DFT results

Within PBEsol, AlGeW₆ (space group Pm3̄, No. 200) is found to have a Hill-averaged Poisson ratio of 0.275, a longitudinal acoustic velocity (polycrystalline average) of 5.362 km s⁻¹, a transverse acoustic velocity vT in polycrystalline form of 2.990 km s⁻¹ and a Debye characteristic temperature from elastic data of 400.5 K.